First-principles data

When a Ga atom (neighbours O at 1.81, 1.83 and 1.91 Å; H at 1.58 Å; nearest metal Ga at 3.02 Å; 1.58 Å from the defect) at an O vacancy holding one H (charge -1; as H on metal; the missing O was bonded to 1 In, 2 Ga and 1 Zn; nearest metals Ga at 1.7 Å, Zn at 2.1 Å, In at 2.3 Å, Ga at 2.6 Å and Ga at 3.4 Å) in amorphous phase of In-Ga-Zn-O with 1:4:1 cation stoichiometry is calculated with LAK on r2SCAN geometries (remark: such values missed their lab check; a learned potential made the glass; metals trap two of the electrons, and in HSE06 such forms are almost never as stable as charge +1; includes a lasting rearrangement of the glass), the C_Q (e²qQ/h) of ⁷¹Ga is 13.7 MHz and the EFG asymmetry parameter η is 0.76.

When the protolytic equilibrium [Cu(CH2N5)2(H2O)3] ⇌ [Cu(CH2N5)2(OH)(H2O)2]⁻ + H⁺ in aqueous medium (ligand, in any protonation state: 5-aminotetrazolate) is calculated with r2SCAN-D4/SMD//B3LYP-D4 with 12 explicit outer waters (remark: the same calculation in ωB97M-V/SMD missed its lab check; the method's mean absolute error on like measurements is 2.6 log units), the negative base-10 logarithm of the acid dissociation constant at 25 °C is 4.7.